DFT results

potassium contact to zinc sulfide (001)
functional: r²SCAN
specific interface energy γi: -1.58 J m⁻²

PdAs2 on β-Ga2O3(-201)
functional: r²SCAN
specific interface energy γi: 1.66 J m⁻²

PtSi on Si(111), with segregated P
functional: r²SCAN
specific interface energy γi: 0.68 J m⁻²

zirconium carbide contact to indium phosphide (100)
functional: r²SCAN
specific interface energy γi: 0.12 J m⁻²

nickel arsenide contact to InGaAs2(001)
functional: r²SCAN
specific interface energy γi: 0.92 J m⁻²

CaAl2 on O-terminated diamond(001)
functional: r²SCAN
specific interface energy γi: -3.74 J m⁻²

ruthenium diboride contact to AlGaN2(10-10)
functional: r²SCAN
specific interface energy γi: 1.66 J m⁻²

YIr contact to 6H-SiC(000-1)
functional: r²SCAN
specific interface energy γi: 1.21 J m⁻²